Calculated properties

Compound, Space group, System, Method, ΔEf [eV/atom], measured
Gd3Al5O12 (GAG), "P-3m1, No. 164", -, HSE06, -3.10, -
Zr10CoPd10Pb9Bi, Pmm2, -, r2SCAN, -0.57, -
FePO4 (iron(III) phosphate), "C2221, No. 20", -, r²SCAN+U, -2.17, "FePO4 (phase not stated): formation enthalpy -299.6 kcal/mol, or -2.165 eV/atom (298 K)"
MnCo2Ga3, P4/mmm, -, r2SCAN, -0.17, -
Co2In2Si3, P-3m1, -, r2SCAN, -0.25, -
VTa3, "Pmm2, No. 25", -, r2SCAN, -0.02, -
Nb2Ge, "Pnma, No. 62", non-spin-polarized, r2SCAN, -0.51, -
AuSb2O6, C2/m, -, r²SCAN+rVV10, -1.13, -
MgGeAs2 (magnesium germanium arsenide), "I-42d, No. 122", -, r2SCAN, -0.36, -
SrGePN3, "I-4, No. 82", -, r2SCAN, -0.67, -
OsBa2C2, "P-3m1, No. 164", -, r2SCAN, -0.06, -
Zn3O2Se, "P21/c, No. 14", -, r²SCAN+rVV10, -1.32, -
ZnScNb2N5, Cm, -, r2SCAN, -1.06, -
Lu2RuO6, Pbca, -, r2SCAN, -2.56, -
V4In7Se14, "P3, No. 143", -, r2SCAN, -0.73, -
SnGaBi2Te6, "P-3m1, No. 164", -, r²SCAN+rVV10, -0.25, -
Na2AgGaBi2, P3m1, -, r²SCAN+rVV10, -0.21, -
VCr3Rb3CsCl12, "R-3, No. 148", -, r²SCAN+rVV10, -1.89, -
Mn2AgTlCs4Cl12, "Cmmm, No. 65", -, HSE06, -1.55, -
FeLa2S4, "P2/c, No. 13", -, r²SCAN+rVV10, -1.90, -
Ba6AuScHf2Ti2O18, I4/mmm, -, r2SCAN, -3.12, -
Ba3(AsO4)2 (barium orthoarsenate), "R-3m, No. 166", -, r²SCANh, -2.54, formation enthalpy -3421.7 kJ/mol (298.15 K)
rocksaline MoMgN2, -, -, r2SCAN, -1.07, -
CeVO4 (cerium orthovanadate), "C2/m, No. 12", -, HSE06, -2.99, -
CoSnWO6, Pbcn, -, r²SCAN+U+rVV10, -1.94, -
ZnRh3MgY, "R3m, No. 160", -, r2SCAN, -0.59, -
GaAg2BO4, "Pmn21, No. 31", -, r2SCAN, -1.48, -
Ti2HfO6, "R-3m, No. 166", -, r2SCAN, -3.21, -
RhFe4, "I4/m, No. 87", -, r2SCAN, -0.12, -
Ni2Mn5VTi2Zr2, "Cm, No. 8", -, r2SCAN, -0.22, -
ZnCuP, "F-43m, No. 216", non-spin-polarized, r²SCAN+rVV10, -0.13, -
RhYB2O6, "P21/c, No. 14", -, r2SCAN, -2.51, -